DFT results

formula, symmetry, method, result, experimental value
aluminium oxyhydroxide, Pmn2_1, r2SCAN, formation energy -2.47 eV per atom, "AlO(OH) (boehmite, Cmcm): formation enthalpy -987.4 kJ/mol (298 K)"
NaCaTa2O4F, P-6c2, r2SCAN, computed band gap 1.92 eV, -